Calculations on monoclinic Na2GeSe3 (space group P2_1/c) with AMSET without the carriers' screening of phonons (r2SCAN's bands fitted to HSE06's, with spin-orbit coupling) yield a relative contribution of polar optical phonons to hole scattering in the pure crystal at 600 K of 99 %, a ratio of the maximum p-type power factor along the best axis to the worst-axis power factor at the same carrier concentration (AMSET, 600 K) of 4.9, an AMSET best-axis power factor S²σ at optimal hole doping at 600 K of 2.3 μW/(cm K²), a hole conductivity σp from AMSET (10¹⁹ holes/cm³, 600 K) of 5 S/cm and an AMSET-calculated mobility at 600 K for a hole concentration of 10¹⁹ cm⁻³ of 3 cm²/(V s).
With DFT-r2SCAN, we obtain for NaAlSi2N4 (space group I-4) a magnetic moment per atom of 0.00 μB/atom.